1. Co₄PdSe₈ in #119, neutral Co vacancy defect, supercell of 26 atoms: r²SCAN+rVV10 electronic DOS in a window of about ±0.4 eV centered on the Fermi energy 0.521 states/eV per atom
2. NiGeP3 in Cc: r²SCAN+rVV10 enthalpy of formation -0.2 eV atom⁻¹
3. VCrRuGa in #216: SCAN+rVV10 (remark: doubtful) electronic DOS in a window of about ±0.2 eV centered on the Fermi energy 0.518 states/eV per atom, Fermi-surface average of v_F 2.983 10⁵ m/s, spin polarisation of the electronic states near the Fermi level -92.67 %, largest on-site spin moment 2.707 μB
4. Zn3S2Se in P63mc, Te substituting for S (site 1 of 2), 1 in 16: DD-r²SCANH calculated maximum gap around the Fermi energy 3.191 eV, calculated E_gap (HOMO-LUMO) 3.191 eV
5. HfTiTe₃ in #11: DFT-r2SCAN mean separation ⟨d⟩ between hafnium and its 6 closest neighbors 2.905 Å
6. Si₂Te in #63, 2D slab, 2-layer-thick film: DFT-r2SCAN work function φ 4.1 eV
7. YTi₂Ru₃ in #123: MACE-MPA-0 (machine-learned potential) wavenumber of the lowest-lying optical phonon at the Brillouin zone centre (negative if imaginary) 83.88 cm⁻¹
8. RuAl₂ in #139, substitutional Na on the Ru site, site fraction 1/9: r²SCAN+rVV10 calculated E_gap (HOMO-LUMO) 0.000 eV
9. ordered Hf₀.₅Zr₀.₅NbN₂ in #187: DFT-HSE06 electronic DOS in a window of about ±0.4 eV centered on the Fermi energy 0.298 states/eV per atom
10. Ta₂Co₃Ni₃Al₄ in #139: DFT-PBEsol enthalpy of mixing ΔH_mix from the P4/mmm end members TaCo₃Al₂ and TaNi₃Al₂ 9.472 meV atom⁻¹
11. Cu₂ZnGeTe₄ in #121: DFT-HSE06 calculated E_gap (HOMO-LUMO) 0.403 eV
12. Os2O2Br3Cl in C2: rev-vdW-DF2 calculated E_g 0.0 eV
13. Sc₂Cu₂In in #127, (100) surface, film 3.6 angstroms in thickness: DFT-r2SCAN electronic DOS in a window of about ±0.2 eV centered on the Fermi energy 1.031 states/eV per atom
14. Mg₂ZnN₂ in #139, (110) surface, film 8.8 angstroms in thickness: DFT-PBEsol valence band maximum below the vacuum level 4.4 eV
15. Cu2O in Pn-3m, Cr substituting for Cu, 1 in 16: DFT-PBEsol ΔE_sub 0.3 eV
16. BeHgZnS₃ in #44, (100) surface, film 7.4 angstroms in thickness: r²SCAN+SOC surface energy σ 0.4 J/m2